compound  system  method  remark  E(+3/+2) − E$_{V}$, with E$_{V}$ of amorphous InGaZnO$_{4}$ [eV]  E(+2/+1) − E$_{V}$, with E$_{V}$ of amorphous InGaZnO$_{4}$ [eV]
O vacancy whose neighbors include 2 N in place of 2 O, near the interface of a-SiO$_{2}$ on a-InGaZnO$_{4}$  3.3 Å into the a-InGaZnO$_{4}$ from interface 1  HISS  one site in one model; a metastable level in HSE06; the glass itself may hold the carrier; includes a wider rearrangement of the stack; the same calculation in HSE06 missed its lab check  3.46  2.63